Within RPBE at r2SCAN's lattice, a pair made of Al on the Si site and B on the Si site in β-silicon carbide (3C structure, net charge 0, Cs-symmetric geometry) is found to have a ⟨d(B–C)⟩ over 3 C neighbors of the defect B of 1.665 Å.